Computed values

r2SCAN run on SrZr2NbN5 (space group Cmcm) finished: density = 6.08 g/cm³, energy above competing phases = 30 meV/atom, cohesive energy = 6.34 eV/atom
r²SCAN+rVV10 run on Sr3C3I2 (space group Cmcm) finished: volume = 25.5 Å³ per atom